Computed values

1. alpha-gallium nitride, (Nᵢ + Ge(Ga)) complex, charge +1, spin 1/2, about C1 symmetry, nucleus: N with 1 N at 1.33 Å and 2 Ga at 1.89 to 1.90 Å, part of the defect and with the most spin: PBEsol on HSE06 geometries isotropic ¹⁴N hyperfine coupling a 11.5 MHz, axial ¹⁴N hyperfine coupling b (A∥ = a + 2b) 22.8 MHz, quadrupole coupling eQVzz/h of ¹⁴N -3.98 MHz, net spin on the atom (in its Voronoi cell) 0.431 electrons
2. wurtzite aluminum nitride (P6₃mc, #186), (Hf(Al) + C(N)) complex, charge +1, spin 1/2, about C3v symmetry, nucleus: N with 4 Al at 1.90 to 1.95 Å, 5.09 Å from the atom with the most spin: r2SCAN on HSE06 geometries (remark: in a test radical the isotropic part was over 25% off the all-electron value) isotropic ¹⁴N hyperfine coupling a 0.65 MHz, axial ¹⁴N hyperfine coupling b (A∥ = a + 2b) 0.54 MHz